Simulation summary

orthorhombic MgGaInO₄ (No. 74)
functional: LDA
atomic volume: 11.5 Å³ per atom

tetragonal HfK₂Cl₄Br₂ (No. 87), lattice fixed to that of Rb₂HfCl₄Br₂
functional: r²SCAN+D3(BJ)-ATM
ε(0): 7.0

orthorhombic NiIrMnTa (No. 47), lattice fixed to that of VMnIrNi
functional: r²SCAN+rVV10
magnetization M: 0.67 μB per atom

rhombohedral ordered Cd₂NBr₀.₅I₀.₅ (No. 166), lattice fixed to that of Ca₄N₂BrI
functional: HSE
calculated band-gap energy: 0.00 eV

monoclinic SbNTe (No. 14), biaxially strained by +1% in the (001) plane
functional: PET-OMat-S+D3(BJ) (machine-learned potential)
remark: doubtful: it relaxed to a cell whose proportions differ from the given one's by over 8%; without LO-TO splitting
top zone-centre optical mode: 2406 1/cm

monoclinic SnPb₂MgS₄ (No. 10), uniaxial strain ∥ [100]: +2.4%
functional: SCAN
strain energy: 2.734 meV atom⁻¹
applied uniaxial stress (σ > 0 for tension): 1.603 GPa

AgHg2InTeSe3 (Cm)
functional: r²SCAN
maximum phonon frequency at Γ (simulation cell): 197.1 1/cm
formation energy referenced to the I-42m phases of AgHg₂InSe₄ and AgHg₂InTe₄: 5.905 meV atom⁻¹

cubic HfNH (No. 216)
functional: HSE
D_calc: 10.55 g/cm3
mean NN distance: 2.146 Å
lattice parameter a: 4.957 Å
mean distance between the hafnium site and the 8 closest atoms: 2.146 Å

orthorhombic Al₂ZnCu₅ (No. 65), lattice fixed to that of Ni₅ZnAl₂
functional: HISS
calculated band-gap energy: 0.00 eV

tetragonal AlFeMn₂ (No. 123)
functional: GGA-PBEsol
lowest zone-centre optic mode frequency (negative when imaginary): 154.7 1/cm

tetragonal Al₃Ir₂Mn (No. 123)
functional: AM05
ΔE_f: -0.71 eV per atom

Na2Al2STeSe2 (C2)
functional: GGA-PBEsol
lowest zone-centre optic mode frequency (negative when imaginary): 52.01 1/cm
relative permittivity ε_r (electronic contribution, averaged over directions): 5.035
long-wavelength index of refraction (isotropic average): 2.244

monoclinic CaBa₂O₃ (No. 15), sheared by +3.6% between the [001] and [010] axes
functional: PET-OMAD-S+D3(BJ) (machine-learned potential)
strain energy: 2.027 meV atom⁻¹
shear stress τ: 0.966 GPa

tetragonal Co₂VNbTi₈ (No. 139)
functional: HSE
density of states N(E) averaged over approximately E_F ± 0.4 eV: 1.098 states/eV per atom

trigonal Ta₅HfC₆ (No. 164)
functional: PET-OMat-S (machine-learned potential)
lowest zone-centre optic mode frequency (negative when imaginary): 71.98 1/cm

monoclinic Hg₂CdS₃ (No. 9)
functional: r²SCAN
harmonic mean of the directional hole effective masses: 0.126 m₀

BeHg3Te4 (I-42m)
functional: r²SCAN
maximum phonon frequency at Γ (simulation cell): 409.4 1/cm

Zr4C5 (I4/m)
functional: GGA-PBEsol
calculated band-gap energy: 0.00 eV

rhombohedral SnPbSSe (No. 160), uniaxial strain ∥ [1-100]: -0.8%
functional: GGA-PBEsol
atomic volume: 25.9 Å³ per atom

trigonal TiHf₂Se₄Te₂ (No. 156)
functional: PBEsol+DMFT
calculated band-gap energy: 0.00 eV

Sc3Ru2Tl (P4/mmm)
functional: HSE
density of states N(E) averaged over approximately E_F ± 0.2 eV: 0.367 states/eV per atom

monoclinic In₃Sc₆CdMg₂ (No. 12), biaxially strained by +2.4% in the (100) plane
functional: PET-MAD-S 1.6 (machine-learned potential)
strain energy: 6.186 meV atom⁻¹
average of the two in-plane principal stresses (tension taken as positive): 1.449 GPa

orthorhombic Al₂TaW (No. 65)
functional: r²SCAN
ΔE_f: -0.10 eV per atom

monoclinic AlBN₂ (No. 8), +1% (100) biaxial strain, out-of-plane dimension fixed
functional: r²SCAN+rVV10
calculated E_g^dir: 3.988 eV